- Pt$_{2}$TaHfSi$_{2}$ (space group Pmn2$_{1}$, no. 31): AM05 (remark: doubtful: it includes the strain energy of another functional's geometry) formation energy referenced to the Pnma phases of HfPtSi and TaPtSi 4.967 meV/atom